| compound | theory | remark | result |
|---|---|---|---|
| CH3C(O)2CC(CH)O(ads) → CH3C(O)O(ads) + CHC(C)O(ads) on Ru(10-15) | RPBE//rev-vdW-DF2 | - | activation barrier from the adsorbed reactant 0.66 eV |
| the reaction SiH3OH* → SiH2OH* + H* on Mo(111) | rev-vdW-DF2 | this method missed its lab check; it probably has a faster way to split | activation barrier from the adsorbed reactant 0.01 eV; energy of the transition state relative to the gas-phase reactant -1.81 eV |